First-principles data

When Co4NiRh2Pt2 (space group C2/m) is calculated with r2SCAN meta-GGA, the Pt 5d orbital occupancy per atom is 9.0 and the EF-referenced center of mass of the occupied Pt 5d partial DOS is -3.82 eV. We ran r2SCAN+rVV10 on K₃Re₂NCl₁₀ (space group I4/mmm) and found that its K 3p orbital occupancy per atom is 6.0, its band center ε_3p − E_VBM of occupied K states is -12.32 eV, its Re 5d orbital occupancy per atom is 4.8, its band center ε_5d − E_VBM of occupied Re states is -3.54 eV, its N 2p orbital occupancy per atom is 3.6 and its band center ε_2p − E_VBM of occupied N states is -4.55 eV. When ThFe₅P₃ (space group Pnma) is calculated with r2SCAN meta-GGA, the P 3p orbital occupancy per atom is 3.8 and the EF-referenced center of mass of the occupied P 3p partial DOS is -4.90 eV. When TiPtBi (space group R-3m) is calculated with r2SCAN+rVV10, the Ti 3d orbital occupancy per atom is 2.7, the EF-referenced center of mass of the occupied Ti 3d partial DOS is -2.37 eV, the Pt 5d orbital occupancy per atom is 8.8, the EF-referenced center of mass of the occupied Pt 5d partial DOS is -4.29 eV, the Bi 6s orbital occupancy per atom is 1.9 and the EF-referenced center of mass of the occupied Bi 6s partial DOS is -10.84 eV. When BaCeUS₆ (space group P3̄1c) is calculated with r2SCAN+rVV10, the Ba 5p orbital occupancy per atom is 6.0, the band center ε_5p − E_VBM of occupied Ba states is -12.05 eV, the Ce 5d orbital occupancy per atom is 2.1, the Ce 4f orbital occupancy per atom is 1.0, the band center ε_4f − E_VBM of occupied Ce states is -0.72 eV and the U 6d orbital occupancy per atom is 2.9. When Ce₃Ni₂Sn₇ (space group Cmmm) is calculated with r2SCAN meta-GGA, the Sn 5s orbital occupancy per atom is 1.4, the EF-referenced center of mass of the occupied Sn 5s partial DOS is -7.52 eV, the Sn 5p orbital occupancy per atom is 2.6 and the EF-referenced center of mass of the occupied Sn 5p partial DOS is -2.91 eV. When Ag₂HgGeTe₃S (space group Cm) is calculated with r2SCAN+rVV10, the Ge 4p orbital occupancy per atom is 2.4, the Te 5s orbital occupancy per atom is 1.8, the band center ε_5s − E_VBM of occupied Te states is -11.40 eV, the Te 5p orbital occupancy per atom is 4.5, the band center ε_5p − E_VBM of occupied Te states is -2.76 eV and the S 3p orbital occupancy per atom is 4.8. When MnZrNbO6 (space group P42nm) is calculated with r2SCAN+U, the Mn 3d orbital occupancy per atom is 4.9, the band center ε_3d − E_VBM of occupied Mn states is -3.75 eV, the Zr 4d orbital occupancy per atom is 1.7, the band center ε_4d − E_VBM of occupied Zr states is -4.20 eV, the Nb 4d orbital occupancy per atom is 2.5 and the band center ε_4d − E_VBM of occupied Nb states is -4.65 eV. When BiCo(PO4)2 (space group P-3m1) is calculated with r2SCAN+U, the Bi 6s orbital occupancy per atom is 1.9, the band center ε_6s − E_VBM of occupied Bi states is -8.43 eV, the Bi 6p orbital occupancy per atom is 1.1, the band center ε_6p − E_VBM of occupied Bi states is -3.83 eV, the Co 3d orbital occupancy per atom is 6.7 and the band center ε_3d − E_VBM of occupied Co states is -4.96 eV. We ran r2SCAN+rVV10 on Rb2AgICl4 (space group C2/c) and found that its Rb 4p orbital occupancy per atom is 6.0, its band center ε_4p − E_VBM of occupied Rb states is -9.54 eV, its Ag 4d orbital occupancy per atom is 9.8, its band center ε_4d − E_VBM of occupied Ag states is -1.73 eV, its I 5p orbital occupancy per atom is 4.8 and its band center ε_5p − E_VBM of occupied I states is -1.30 eV. When Pd3Cu3Al2 (space group Pmmm) is calculated with r2SCAN meta-GGA, the Pd 4d orbital occupancy per atom is 9.4, the EF-referenced center of mass of the occupied Pd 4d partial DOS is -3.82 eV, the Cu 3d orbital occupancy per atom is 9.7, the EF-referenced center of mass of the occupied Cu 3d partial DOS is -3.18 eV, the Al 3p orbital occupancy per atom is 2.2 and the EF-referenced center of mass of the occupied Al 3p partial DOS is -4.43 eV. When Y₂Ni₂Sn (space group Immm) is calculated with r2SCAN meta-GGA, the Y 4d orbital occupancy per atom is 2.1, the EF-referenced center of mass of the occupied Y 4d partial DOS is -2.30 eV, the Ni 3d orbital occupancy per atom is 8.9, the EF-referenced center of mass of the occupied Ni 3d partial DOS is -1.88 eV, the Sn 5s orbital occupancy per atom is 1.3 and the EF-referenced center of mass of the occupied Sn 5s partial DOS is -8.13 eV. When La3Ti2O4N3 (space group I-4m2) is calculated with r2SCAN meta-GGA, the La 5d orbital occupancy per atom is 1.2, the band center ε_5d − E_VBM of occupied La states is -3.05 eV, the La 4f orbital occupancy per atom is 0.2, the band center ε_4f − E_VBM of occupied La states is -2.03 eV, the Ti 3d orbital occupancy per atom is 2.1 and the band center ε_3d − E_VBM of occupied Ti states is -3.29 eV. We ran r2SCAN+U on PbCu₂F₆ (space group C2/m) and found that its Pb 6s orbital occupancy per atom is 1.9, its band center ε_6s − E_VBM of occupied Pb states is -4.54 eV, its Pb 6p orbital occupancy per atom is 0.6, its band center ε_6p − E_VBM of occupied Pb states is -3.68 eV, its Cu 3d orbital occupancy per atom is 9.1 and its band center ε_3d − E_VBM of occupied Cu states is -3.04 eV. When BaPtTe (space group P6̄m2) is calculated with r2SCAN+rVV10, the Te 5p orbital occupancy per atom is 4.8 and the EF-referenced center of mass of the occupied Te 5p partial DOS is -4.24 eV. We ran r2SCAN meta-GGA on HfTi2Se4 (space group C2/m) and found that its Hf 5d orbital occupancy per atom is 2.8, its Ti 3d orbital occupancy per atom is 2.9, its EF-referenced center of mass of the occupied Ti 3d partial DOS is -2.21 eV, its Se 4p orbital occupancy per atom is 4.6 and its EF-referenced center of mass of the occupied Se 4p partial DOS is -4.26 eV.